| crystal | space group | case | method | result | measured |
|---|---|---|---|---|---|
| ordered Hf0.5Zr0.5Mo2 | F-43m | - | r2SCAN | density 9.99 g/cm³; energy above competing phases 1 meV/atom; cohesive energy 5.91 eV/atom; states at Fermi level 0.49 per eV per atom | - |
| Hf3B4 | Immm | - | r2SCAN | density 11.84 g/cm³; energy above competing phases 9 meV/atom; cohesive energy 7.17 eV/atom; states at Fermi level 0.24 per eV per atom | - |
| Au2ThSi2 | I4/mmm | - | r2SCAN | density 11.83 g/cm³; energy above competing phases 2 meV/atom; cohesive energy 5.00 eV/atom; states at Fermi level 0.30 per eV per atom | - |
| BiLaSr2O6 | P21/c | - | r2SCAN | density 6.47 g/cm³; energy above competing phases -16 meV/atom; cohesive energy 5.26 eV/atom | - |
| InZr3N | Cmcm | - | LDA | density 7.58 g/cm³; energy above competing phases -29 meV/atom; states at Fermi level 0.59 per eV per atom | - |
| MgTi12Ni4Al8C4 | F-43m | no spin | r2SCAN | density 4.78 g/cm³; cohesive energy 5.27 eV/atom; states at Fermi level 0.698 per eV per atom | - |
| Pt8Zr | I4/mmm | - | r2SCAN+rVV10 | density 19.61 g/cm³; energy above competing phases -36 meV/atom; cohesive energy 6.65 eV/atom; states at Fermi level 0.91 per eV per atom | - |
| Ni3Sc2Ge4 | Cmce | - | r2SCAN | density 7.00 g/cm³; energy above competing phases 40 meV/atom; cohesive energy 4.77 eV/atom; states at Fermi level 0.52 per eV per atom | - |
| Al72O71N24Se | Cm | - | r2SCAN | density 3.77 g/cm³; energy above competing phases 83 meV/atom; cohesive energy 6.16 eV/atom | - |
| Rh5Sc2SiB2 | P4/mbm | - | r2SCAN | density 8.44 g/cm³; energy above competing phases -71 meV/atom; cohesive energy 6.20 eV/atom; states at Fermi level 0.20 per eV per atom | - |
| Sn3Bi2Se6 | R-3m | - | r2SCAN | density 6.57 g/cm³; energy above competing phases 24 meV/atom; cohesive energy 3.09 eV/atom | Sn3Bi2Se6 (cubic, Fm-3m): density 6.5578 g/cm³ (calculated from X-ray cell) |
| Ba4Al5 | P63/mmc | - | r2SCAN | density 3.94 g/cm³; energy above competing phases -14 meV/atom; cohesive energy 3.20 eV/atom; states at Fermi level 0.40 per eV per atom | density 3.88 g/cm³ (single crystal, measured density) |
| SnFe3Ge2 | P6/mmm | - | r2SCAN | density 7.62 g/cm³; energy above competing phases 95 meV/atom; cohesive energy 4.12 eV/atom; states at Fermi level 0.37 per eV per atom | - |
| Cu2HgO4 | P-1 | - | r2SCAN | density 7.07 g/cm³; energy above competing phases 79 meV/atom; cohesive energy 3.29 eV/atom | - |
| U8Al23 | P4/mmm | no spin | r2SCAN | density 7.01 g/cm³; cohesive energy 4.08 eV/atom; states at Fermi level 1.759 per eV per atom | - |
| AgSi23O48 | P1 | - | r2SCAN | density 1.50 g/cm³; energy above competing phases 88 meV/atom; cohesive energy 6.24 eV/atom | - |
| La2B4O9 | P-1 | - | r2SCAN | density 4.98 g/cm³; energy above competing phases 5 meV/atom; cohesive energy 6.98 eV/atom | - |
| Ba2PdGa | R3m | - | rev-vdW-DF2 | density 5.04 g/cm³; energy above competing phases 6 meV/atom; states at Fermi level 1.10 per eV per atom | - |
| AsTeSe4 | C2/m | - | optB86b-vdW | density 5.76 g/cm³; energy above competing phases 54 meV/atom; states at Fermi level 0.45 per eV per atom | - |
| AgSb2S3Cl | P21/m | - | r2SCAN | density 4.97 g/cm³; energy above competing phases 30 meV/atom; cohesive energy 2.99 eV/atom | - |
| GaTa | Cmcm | - | r2SCAN+rVV10 | density 12.98 g/cm³; energy above competing phases 52 meV/atom; cohesive energy 5.97 eV/atom; states at Fermi level 0.21 per eV per atom | - |
| HfRhSr2O6 | P21/c | - | r2SCAN | density 7.16 g/cm³; energy above competing phases 0 meV/atom; cohesive energy 6.00 eV/atom; states at Fermi level 0.39 per eV per atom | - |
| Ag2ZnGeSeS3 | Cm | - | r2SCAN+rVV10 | density 5.03 g/cm³; energy above competing phases 37 meV/atom; cohesive energy 3.42 eV/atom | - |
| tantalum(IV) oxide | P21/c | - | r2SCAN | density 10.11 g/cm³; energy above competing phases 40 meV/atom; cohesive energy 7.40 eV/atom | TaO2 (phase not stated): density 10 g/cm³ (tetragonal) |